compound & space group & case & functional & result \\
\hline
Heusler TiCo$_2$Al & Fm-3m & Al-site Nb, 25% Nb doping & GGA-PBEsol & density of electronic states g(E) within roughly 0.4 eV on either side of the Fermi level 0.849 states/eV per atom; spin polarization P close to the Fermi level 22.07 %; total magnetic moment per cell 5.17 Bohr magnetons; maximum local spin moment 0.701 Bohr magnetons \\
Hf$_5$Ti$_3$Ru$_2$ & P1 & - & r2SCAN meta-GGA & V/N 18.5 Å^3/atom \\